First-principles data

crystal & system & theory & remark & result \\
\hline
amorphous InGaZnO_x (In/Ga/Zn molar ratio 1/3/2) & O atom (neighbours Ga at 1.75 Å (which has 3 O), Ga at 1.86 Å (4 O); 2.83 Å from the defect) at an O vacancy holding one H (charge +1; as H on metal; the missing O was bonded to 2 Ga and 1 Zn; nearest metals Ga at 1.9 Å, Zn at 1.9 Å, Ga at 2.4 Å, Ga at 3.7 Å and Zn at 3.9 Å) & r²SCAN & such values missed their lab check; a learned potential made the glass & ¹⁷O quadrupolar coupling constant C_Q -5.81 MHz; asymmetry parameter η of the electric field gradient tensor 0.82 \\
melt-quenched amorphous InGaZnO₄ (quench rate 3 K/ps) & O atom (bonded to 2 In and 1 Zn; 3.03 Å from the defect) at an O vacancy holding one H (charge +1; as H on metal; the missing O was bonded to 2 In and 1 Ga; nearest metals Ga at 1.8 Å, In at 2.0 Å, In at 2.4 Å, Zn at 3.2 Å and Zn at 3.3 Å) & LAK on r2SCAN geometries & such values missed their lab check; a learned potential made the glass & ¹⁷O quadrupolar coupling constant C_Q 5.38 MHz \\